DFT results

Q: What does BEEF-vdW give for a sheet of ZrReS4 (C2/m) (1 layer) (remark: doubtful: the cells may differ in a second way, such as a distortion that only some of them made, so their differences needn't come from the stated change)?
A: The calculated energy band gap is 0.00 eV.

Task: estimate the HSE06 result for Ca6AgGa5 (010) (No. 65) (7.7 Å film).
Answer: calculated energy band gap 0.00 eV

Task: estimate the r²SCAN result for the (10-10) surface of Mg5In (R32) (7.9 Å film).
Answer: calculated energy band gap 0.00 eV

Q: What does HISS give for Ba3LaAg4 (110) (No. 123) (13.9 Å film)?
A: The calculated energy band gap is 0.00 eV.